First-principles data

[r2SCANh] A-type praseodymium(III) oxide (#164): ΔE_f = -3.58 eV/atom; vs measured: formation enthalpy = -432.5 kcal/mol (hexagonal, 298 K)
[revPBE] beta-germanium nitride (#176): ΔE_f = 0.13 eV/atom; vs measured: Ge3N4 (phase not stated): formation enthalpy = -65.3 kJ/mol (298 K)